{"compound": "monoclinic HfO2", "space_group": "P21/c, No. 14", "system": "vacancy-nitrogen pair (VO–NO), on the O site with 4 Hf neighbours at a mean 2.20 Å and the O site with 3 Hf neighbours at a mean 2.08 Å, net spin 1 μB at charge 0 and 0 μB at charge -1, in a metastable form at charge -1", "method": "r²SCAN + one-dimensional multiphonon theory with HSE06 coupling", "remark": "such values missed their lab check badly, and real capture can be far faster", "electron trapping cross-section at room temperature, direct multiphonon mechanism, trap charge 0 before capture [cm²]": 5e-16}
{"compound": "β-Ga2O3", "space_group": "C2/m", "system": "Sn on Ga's site next to a vacancy of O, on the Ga site with 4 O neighbours at a mean 1.84 Å and the O site with 3 Ga neighbours at a mean 1.91 Å, net spin 1 μB at charge +2 and 0 μB at charge +1, in a metastable form at charge +2", "method": "r²SCAN + one-dimensional multiphonon theory with HSE06 coupling", "remark": "one charge is never the lowest (negative U); the pair isn't bound at some charges; other routes probably dominate; such values missed their lab check badly, and real capture can be far faster", "electron trapping cross-section at room temperature, direct multiphonon mechanism, trap charge +2 before capture [cm²]": 1.3e-20}
{"compound": "Si-I", "system": "tellurium-carbon pair (TeSi–CSi), net spin 1 μB at charge +1 and 0 μB at charge 0", "method": "r²SCAN + one-dimensional multiphonon theory with HSE06 coupling", "remark": "other routes probably dominate; such values missed their lab check badly, and real capture can be far faster", "direct nonradiative multiphonon hole capture cross section at room temperature, initial charge state 0 [cm²]": 1.9e-15}
{"compound": "4H-SiC", "space_group": "P63mc, No. 186", "system": "silicon-magnesium pair (SiC–MgSi), on the quasi-cubic site of C and the quasi-cubic site of Si, net spin 2 μB at charge +2 and 1 μB at charge +1, in a metastable form at charge +1", "method": "HSE06 + one-dimensional multiphonon theory", "remark": "one charge is never the lowest (negative U); it has rearranged away from the named sites; from an extrapolated curve; other routes probably dominate; such values missed their lab check badly, and real capture can be far faster", "electron trapping cross-section at room temperature, direct multiphonon mechanism, trap charge +2 before capture [cm²]": 3.7e-19, "electron trapping cross-section at 150 K, direct multiphonon mechanism, trap charge +2 before capture [cm²]": 4e-19, "electron trapping cross-section at 450 K, direct multiphonon mechanism, trap charge +2 before capture [cm²]": 5.6e-19, "direct multiphonon rate coefficient for electron capture at room temperature into the defect with initial charge q = +2 [cm³/s]": 7.3e-12, "thermal activation energy of σ_n near 300 K, electron capture at q = +2 [eV]": 0.01}